Al₂In₃As₂Sb₃ [Cm] ((001) biaxial strain, ε = +2%) was studied in PET-OMAD-S (machine-learned potential), where its volume equals 30.2 Å³ per atom.

Within optB88-vdW, CuTi₃ [Pm3̄m] (same cell size and shape as Zr₃Cu) is found to have a calculated band gap of 0.00 eV.

Within HSE06, Cd₃BeSe₂Te₂ [Pmm2] is found to have a calculated smallest direct gap of 1.605 eV.

Pt₈MoV [P4/m] was studied in SevenNet-0 (machine-learned potential), where its elastic constant C44 equals 83.61 GPa, its Poisson's ratio (Hill average) equals 0.403, its longitudinal speed of sound in a polycrystal equals 4.236 km/s, its transverse speed of sound in a polycrystal equals 1.707 km/s and its elastic Debye temperature equals 231.4 K.